formula	symmetry	system	method	remark	result
Ba2AlSbO6	Fm-3m	n-type carriers	r2SCAN + spin-orbit coupling	-	thermopower at room temperature for a doping level of 1e+18 cm⁻³ -330 uV/K; thermopower at room temperature for a doping level of 1e+19 cm⁻³ -149 uV/K; thermopower at room temperature for a doping level of 1e+20 cm⁻³ -41 uV/K
calcite-type GaBO3	-	holes	HSE06 + spin-orbit coupling	-	thermopower at room temperature for a doping level of 1e+18 cm⁻³ 791 uV/K; thermopower at room temperature for a doping level of 1e+19 cm⁻³ 592 uV/K; thermopower at room temperature for a doping level of 1e+20 cm⁻³ 396 uV/K; thermopower at room temperature for a doping level of 1e+21 cm⁻³ 210 uV/K
Tl2PbZrS4	C2/c	holes	r2SCAN + spin-orbit coupling	The undoped crystal's own electrons and holes change the coefficient by 10 μV/K or more up to 10¹⁸ per cm³ at 900 K, and the second set's often at heavier doping and lower temperature too. Those values hang on the gap, and on giving electrons and holes the same relaxation time. r2SCAN usually makes a gap too narrow. HSE06 gives these bands a gap of 1.19 eV	thermopower at room temperature for a doping level of 1e+18 cm⁻³ 379 uV/K; thermopower at room temperature for a doping level of 1e+19 cm⁻³ 191 uV/K; thermopower at room temperature for a doping level of 1e+20 cm⁻³ 58 uV/K; thermopower at room temperature for a doping level of 1e+21 cm⁻³ 24 uV/K
CaSn2F6	P-1	holes	HSE06 + spin-orbit coupling	-	thermopower at room temperature for a doping level of 1e+18 cm⁻³ 652 uV/K; thermopower at room temperature for a doping level of 1e+19 cm⁻³ 454 uV/K; thermopower at room temperature for a doping level of 1e+20 cm⁻³ 260 uV/K; thermopower at room temperature for a doping level of 1e+21 cm⁻³ 85 uV/K
ErBi2O4I	P4/mmm	holes	HSE	-	thermopower at room temperature for a doping level of 1e+18 cm⁻³ 598 uV/K; thermopower at room temperature for a doping level of 1e+19 cm⁻³ 400 uV/K; thermopower at room temperature for a doping level of 1e+20 cm⁻³ 203 uV/K; thermopower at room temperature for a doping level of 1e+21 cm⁻³ 48 uV/K
hexagonal ErH3	-	holes	r2SCAN + spin-orbit coupling	The undoped crystal's own electrons and holes change the coefficient by 10 μV/K or more up to 10¹⁹ per cm³ at 300 K, up to 10²⁰ at 600 K and up to 10²⁰ at 900 K, and the second set's often at heavier doping and lower temperature too. Those values hang on the gap, and on giving electrons and holes the same relaxation time. r2SCAN can close a real gap. In the DFT code and without spin-orbit coupling, HSE06 gives these bands a gap of 0.15 eV	thermopower at room temperature for a doping level of 1e+18 cm⁻³ 9 uV/K; thermopower at room temperature for a doping level of 1e+19 cm⁻³ 29 uV/K; thermopower at room temperature for a doping level of 1e+20 cm⁻³ 48 uV/K
AgAlS2	P3m1	holes	r2SCAN + spin-orbit coupling	-	thermopower at room temperature for a doping level of 1e+18 cm⁻³ 657 uV/K; thermopower at room temperature for a doping level of 1e+19 cm⁻³ 460 uV/K; thermopower at room temperature for a doping level of 1e+20 cm⁻³ 267 uV/K; thermopower at room temperature for a doping level of 1e+21 cm⁻³ 107 uV/K
Cu2InAlTe4	I-4	holes	HSE06 + spin-orbit coupling	-	thermopower at room temperature for a doping level of 1e+18 cm⁻³ 445 uV/K; thermopower at room temperature for a doping level of 1e+19 cm⁻³ 255 uV/K; thermopower at room temperature for a doping level of 1e+20 cm⁻³ 98 uV/K; thermopower at room temperature for a doping level of 1e+21 cm⁻³ 32 uV/K
Ba4BiPO	I4mm	holes	HSE06 + spin-orbit coupling	-	thermopower at room temperature for a doping level of 1e+18 cm⁻³ 366 uV/K; thermopower at room temperature for a doping level of 1e+19 cm⁻³ 183 uV/K; thermopower at room temperature for a doping level of 1e+20 cm⁻³ 62 uV/K; thermopower at room temperature for a doping level of 1e+21 cm⁻³ 11 uV/K
Bi2Cu2O2SeS	P4mm	holes	HSE06 + spin-orbit coupling	-	thermopower at room temperature for a doping level of 1e+18 cm⁻³ 583 uV/K; thermopower at room temperature for a doping level of 1e+19 cm⁻³ 387 uV/K; thermopower at room temperature for a doping level of 1e+20 cm⁻³ 211 uV/K; thermopower at room temperature for a doping level of 1e+21 cm⁻³ 99 uV/K
half-Heusler TiRhBi	-	holes	r2SCAN + spin-orbit coupling	The undoped crystal's own electrons and holes change the coefficient by 10 μV/K or more up to 10¹⁹ per cm³ at 900 K, and the second set's often at heavier doping and lower temperature too. Those values hang on the gap, and on giving electrons and holes the same relaxation time	thermopower at room temperature for a doping level of 1e+18 cm⁻³ 581 uV/K; thermopower at room temperature for a doping level of 1e+19 cm⁻³ 384 uV/K; thermopower at room temperature for a doping level of 1e+20 cm⁻³ 198 uV/K; thermopower at room temperature for a doping level of 1e+21 cm⁻³ 70 uV/K
cubic pyrochlore Sc2Ge2O7	-	holes	r2SCAN + spin-orbit coupling	-	thermopower at room temperature for a doping level of 1e+18 cm⁻³ 770 uV/K; thermopower at room temperature for a doping level of 1e+19 cm⁻³ 572 uV/K; thermopower at room temperature for a doping level of 1e+20 cm⁻³ 374 uV/K; thermopower at room temperature for a doping level of 1e+21 cm⁻³ 182 uV/K
K3BP2	C2/c	holes	HSE06 + spin-orbit coupling	-	thermopower at room temperature for a doping level of 1e+18 cm⁻³ 566 uV/K; thermopower at room temperature for a doping level of 1e+19 cm⁻³ 370 uV/K; thermopower at room temperature for a doping level of 1e+20 cm⁻³ 199 uV/K; thermopower at room temperature for a doping level of 1e+21 cm⁻³ 82 uV/K
gamma-GaSe	R3m	holes	HSE06 + spin-orbit coupling	-	thermopower at room temperature for a doping level of 1e+18 cm⁻³ 430 uV/K; thermopower at room temperature for a doping level of 1e+19 cm⁻³ 237 uV/K; thermopower at room temperature for a doping level of 1e+20 cm⁻³ 83 uV/K; thermopower at room temperature for a doping level of 1e+21 cm⁻³ 20 uV/K
Sr(BF4)2	P-3m1	electrons	HSE06 + spin-orbit coupling	-	thermopower at room temperature for a doping level of 1e+18 cm⁻³ -446 uV/K; thermopower at room temperature for a doping level of 1e+19 cm⁻³ -253 uV/K; thermopower at room temperature for a doping level of 1e+20 cm⁻³ -92 uV/K; thermopower at room temperature for a doping level of 1e+21 cm⁻³ -22 uV/K
SrSn2F6	C2/c	holes	r2SCAN + spin-orbit coupling	-	thermopower at room temperature for a doping level of 1e+18 cm⁻³ 704 uV/K; thermopower at room temperature for a doping level of 1e+19 cm⁻³ 506 uV/K; thermopower at room temperature for a doping level of 1e+20 cm⁻³ 309 uV/K; thermopower at room temperature for a doping level of 1e+21 cm⁻³ 121 uV/K